[r2SCAN+D4] SrCa2Zn2 (P4/mbm), Cd substituting for Zn (Cd_Zn), on 1 of 12 sublattice sites: ΔE_sub = -0.22 eV
[DFT-HSE06] Zr3Mo3N4 (R32), Hf substituting for Zr (Hf_Zr), on 1 of 12 sublattice sites: ΔE_sub = 0.16 eV
[DFT-PBEsol] YCuTe2 (P2/m), Sb substituting for Te (Sb_Te) (next to 2 Cu), on 1 of 16 sublattice sites (remark: doubtful: it includes the strain energy of another functional's geometry): ΔE_sub = 1.19 eV
[DFT-r2SCAN] monoclinic Sc2O3, Ru substituting for Sc (Ru_Sc) (site 2 of 3), on 1 of 12 sublattice sites: ΔE_sub = 8.40 eV
[DFT-HSE06] CaGe2O5 (P-1), Zn substituting for Ge (site 3 of 3), 1 in 8 (remark: doubtful): ΔE_sub = 4.97 eV
[DFT-HSE06] Rb2SeBr4 (I4/mmm), S substituting for Br (S_Br), on 1 of 16 sublattice sites: ΔE_sub = 1.28 eV
[rev-vdW-DF2] Zr2NbSe6, As substituting for Se (next to 1 Nb and 2 Zr) in a sheet, 1 in 18 (remark: doubtful: it includes the strain energy of another functional's geometry): ΔE_sub = 1.32 eV
[r2SCAN+SOC] Rh6BSn4 (P63/mmc), Ga substituting for B, 1 in 4 (remark: doubtful: it includes the strain energy of another functional's geometry): ΔE_sub = 1.82 eV